First-principles data

crystal & case & method & remark & quadrupole coupling C_Q of ²H [MHz] & field-gradient asymmetry η \\
\hline
low-density a-InGaZnO4 (ρ = 4.75 g/cm³) & H atom (of a hydroxyl; nearest O at 0.993 and 1.71 Å; its O has Ga at 1.87 Å (which has 4 O), In at 2.19 Å (6 O), In at 2.60 Å (5 O)) at interstitial H (charge +1; as a hydroxyl; nearest metals Ga at 2.3 Å, Ga at 2.6 Å, In at 2.7 Å, Ga at 2.9 Å and Ga at 3.1 Å) & r2SCAN meta-GGA & such values missed their lab check, which had only other elements; a learned potential made the glass; includes a lasting rearrangement of the glass & 0.212 & 0.09 \\
a-InGaO (In:Ga = 3:1) & H atom (neighbours Ga at 1.59 Å (which has 3 O); nearest O at 2.67 and 2.70 Å) at an O vacancy holding one H (charge +1; as H on metal; the missing O was bonded to 3 In and 1 Ga; nearest metals Ga at 1.8 Å, In at 2.3 Å, In at 2.4 Å, In at 2.8 Å and In at 3.7 Å) & r2SCAN meta-GGA & such values missed their lab check, which had only other elements; a learned potential made the glass & 0.073 & 0.04 \\
amorphous multicomponent oxide with In, Ga and Zn cations in a mole ratio of 2:1:1 & H atom (neighbours In at 1.75 Å (which has 3 O), In at 2.13 Å (5 O); nearest O at 2.60 and 2.63 Å) at interstitial H (charge -1; as H on metal; nearest metals In at 1.7 Å, In at 2.1 Å, Zn at 2.5 Å, In at 3.2 Å and In at 3.4 Å) & HSE06 on r2SCAN geometries & such values missed their lab check, which had only other elements; a learned potential made the glass; usually not the lowest form at this charge; includes a lasting rearrangement of the glass & 0.064 & 0.26 \\
amorphous multicomponent oxide with In, Ga and Zn cations in a mole ratio of 1:1:2 & H atom (neighbours In at 1.72 Å (which has 4 O); nearest O at 2.57 and 2.69 Å; H at 2.10 Å) at an O vacancy holding two H (charge +2; as one H on metal and a hydroxyl; the missing O was bonded to 2 In and 2 Zn; nearest metals In at 2.0 Å, Zn at 2.5 Å, In at 2.8 Å, Zn at 3.1 Å and Zn at 3.5 Å) & LAK on r2SCAN geometries & such values missed their lab check, which had only other elements; a learned potential made the glass & 0.069 & 0.02 \\
amorphous Ga-Zn oxide (Ga:Zn = 1:2) & H atom (neighbours Zn at 1.71 Å (which has 3 O), Zn at 1.75 Å (3 O); nearest O at 2.94 and 3.08 Å) at an O vacancy holding one H (charge +1; as H on metal; the missing O was bonded to 4 Zn; nearest metals Zn at 1.8 Å, Zn at 2.0 Å, Zn at 2.5 Å, Zn at 3.0 Å and Ga at 3.0 Å) & LAK on r2SCAN geometries & such values missed their lab check, which had only other elements; a learned potential made the glass & 0.060 & 0.25 \\
amorphous multicomponent oxide with In, Ga and Zn cations in a mole ratio of 1:3:2 & H atom (neighbours In at 1.80 Å (which has 4 O), Zn at 2.19 Å (4 O); nearest O at 2.56 and 2.62 Å) at interstitial H (charge -1; as H on metal; nearest metals In at 1.8 Å, Zn at 2.2 Å, Zn at 2.9 Å, Zn at 2.9 Å and Ga at 3.1 Å) & LAK on r2SCAN geometries & such values missed their lab check, which had only other elements; a learned potential made the glass; usually not the lowest form at this charge; includes a lasting rearrangement of the glass & 0.057 & 0.02 \\
a-InGaO (In:Ga = 1:2) & H atom (neighbours Ga at 1.63 Å (which has 4 O), Ga at 1.84 Å (5 O); nearest O at 2.43 and 2.49 Å) at an O vacancy holding one H (charge -1; as H on metal; the missing O was bonded to 2 In and 2 Ga; nearest metals Ga at 1.9 Å, Ga at 2.4 Å, In at 2.5 Å, In at 2.6 Å and In at 2.7 Å) & LAK on r2SCAN geometries & such values missed their lab check, which had only other elements; a learned potential made the glass; metals trap two of the electrons, and in HSE06 such forms are almost never as stable as charge +1 & 0.085 & 0.09 \\
a-GaZnO (Ga:Zn = 2:1) & H atom (of a hydroxyl; nearest O at 0.974 and 2.04 Å; its O has Ga at 1.98 Å (which has 4 O), Zn at 2.04 Å (4 O), Zn at 2.05 Å (4 O)) at an O vacancy holding two H (charge +2; as one H on metal and a hydroxyl; the missing O was bonded to 3 Ga; nearest metals Ga at 1.6 Å, Ga at 2.0 Å, Ga at 2.3 Å, Zn at 3.1 Å and Ga at 3.2 Å) & HSE06 on r2SCAN geometries & such values missed their lab check, which had only other elements; a learned potential made the glass & 0.272 & 0.03 \\
a-InGaO (In:Ga = 1:1) & H atom (of a hydroxyl; nearest O at 0.992 and 1.68 Å; its O has Ga at 1.85 Å (which has 4 O), In at 2.14 Å (3 O)) at interstitial H (charge -1; as a hydroxyl; nearest metals Ga at 2.3 Å, In at 2.5 Å, In at 2.8 Å, In at 3.1 Å and In at 3.4 Å) & HSE06 on r2SCAN geometries & such values missed their lab check, which had only other elements; a learned potential made the glass; metals trap two of the electrons, and in HSE06 such forms are almost never as stable as charge +1; includes a lasting rearrangement of the glass & 0.208 & 0.15 \\
amorphous In-Ga-Zn oxide (In:Ga:Zn = 1:3:6) & H atom (of a hydroxyl; nearest O at 0.974 and 1.85 Å; its O has Zn at 1.96 Å (which has 4 O), Zn at 1.96 Å (5 O)) at interstitial H (charge -1; as a hydroxyl; nearest metals Zn at 2.4 Å, Zn at 2.4 Å, Zn at 2.6 Å, Zn at 2.7 Å and In at 2.7 Å) & HSE06 on r2SCAN geometries & such values missed their lab check, which had only other elements; a learned potential made the glass; it may ionize in a larger cell; metals trap two of the electrons, and in HSE06 such forms are almost never as stable as charge +1 & 0.263 & 0.04 \\
amorphous multicomponent oxide with In, Ga and Zn cations in a mole ratio of 10:1:1 & H atom (neighbours In at 1.96 Å (which has 4 O), In at 2.26 Å (5 O), In at 2.35 Å (5 O); nearest O at 2.69 and 2.74 Å) at an O vacancy holding one H (charge +1; as H on metal; the missing O was bonded to 4 In; nearest metals In at 2.2 Å, In at 2.2 Å, In at 2.3 Å, In at 2.3 Å and In at 3.4 Å) & LAK on r2SCAN geometries & such values missed their lab check, which had only other elements; a learned potential made the glass & 0.025 & 0.54 \\
amorphous multicomponent oxide with In, Ga and Zn cations in a mole ratio of 5:1:3 & H atom (neighbours In at 1.85 Å (which has 5 O), Zn at 1.90 Å (4 O); nearest O at 2.62 and 2.69 Å) at an O vacancy holding one H (charge -1; as H on metal; the missing O was bonded to 3 In and 1 Zn; nearest metals In at 1.7 Å, Zn at 2.1 Å, In at 2.5 Å, In at 2.6 Å and In at 3.4 Å) & r2SCAN meta-GGA & such values missed their lab check, which had only other elements; a learned potential made the glass; it may ionize in a larger cell; metals trap two of the electrons, and in HSE06 such forms are almost never as stable as charge +1 & 0.035 & 0.65 \\